Computed values

Q: What does DFT-r2SCAN give for benitoite-type TlGe3TaO9?
A: The basal-plane hole effective mass is 4.5 m0 and the hole effective mass along c is 5.2 m0.

Task: estimate the DFT-r2SCAN result for LaNi2GeP (space group I4mm, no. 107).
Answer: ρλ along the worst axis 15.5 ×10⁻¹⁶ Ω m²

Task: estimate the DFT-r2SCAN result for La6PtAg5 (space group Cmmm, no. 65).
Answer: elastic constant C44 15.8 GPa, elastic constant C55 17.9 GPa and elastic constant C66 13.1 GPa

Task: estimate the r2SCAN shifted to the HSE06 gap result for Cu2Ge3O8 (space group C2/m).
Answer: refractive index at 11° from [001] at a wavelength of 589 nm 1.85, refractive index at 589 nm in a direction 22° from the a axis 1.97 and n (λ = 589 nm, E at 5° to b) 2.01